| compound | symmetry | method | remark | result | measured |
|---|---|---|---|---|---|
| orthorhombic In₂Sc₄AsTe | #65 | DFT (PBEsol) | - | density ρ 5.443 g/cc; nearest-neighbor distance averaged over all atoms 2.793 Å; cell parameter a 8.542 Å; unit-cell parameter b 11.45 Å; length of lattice vector c 3.817 Å; mean bond length between the In site and its 6 nearest neighbours 2.868 Å | - |
| orthorhombic Au₃PtRu₂V₂ | #69 | r2SCAN meta-GGA | doubtful | density ρ 14.85 g/cc; cell parameter a 7.665 Å; unit-cell parameter b 7.733 Å; length of lattice vector c 8.227 Å; average bond length from Pt to its 12 closest atoms 2.785 Å; average bond length from Au to its 12 closest atoms 2.785 Å | - |
| NbIr2Al | Fm-3m | r2SCAN meta-GGA | - | density ρ 13.74 g/cc; nearest-neighbor distance averaged over all atoms 2.705 Å; cell parameter a 6.247 Å; mean bond length between the Ir site and its 8 nearest neighbours 2.705 Å | - |
| AgAlTe2 | I-42d | r2SCAN meta-GGA | - | density ρ 5.269 g/cc; nearest-neighbor distance averaged over all atoms 2.676 Å; cell parameter a 6.375 Å; length of lattice vector c 12.10 Å; mean bond length between the Ag site and its 4 nearest neighbours 2.799 Å | a = 6.309, c = 11.85 Å (chalcopyrite, 298 K) |
| orthorhombic Al₃P₂As | #21 | r2SCAN meta-GGA | - | density ρ 2.831 g/cc; nearest-neighbor distance averaged over all atoms 2.389 Å; cell parameter a 5.544 Å; unit-cell parameter b 16.63 Å; length of lattice vector c 5.544 Å; mean bond length between the Al site and its 4 nearest neighbours 2.401 Å | - |
| monoclinic In₄GeO₈ | #12 | r2SCAN meta-GGA | - | density ρ 6.354 g/cc; nearest-neighbor distance averaged over all atoms 2.002 Å; cell parameter a 12.96 Å; unit-cell parameter b 3.234 Å; length of lattice vector c 10.18 Å; conventional unit-cell parameter β 126.1 degrees | - |
| trigonal AuSbAs | #156 | r2SCAN meta-GGA | - | density ρ 9.901 g/cc; nearest-neighbor distance averaged over all atoms 2.754 Å; cell parameter a 3.947 Å; length of lattice vector c 4.893 Å; mean bond length between the Au site and its 6 nearest neighbours 2.771 Å | - |
| trigonal Ge₅SnS₅Te | #156 | DFT (PBEsol) | - | density ρ 4.795 g/cc; nearest-neighbor distance averaged over all atoms 2.565 Å; cell parameter a 3.589 Å; length of lattice vector c 23.89 Å; mean distance between the Ge site and its first-shell neighbors 2.794 Å | - |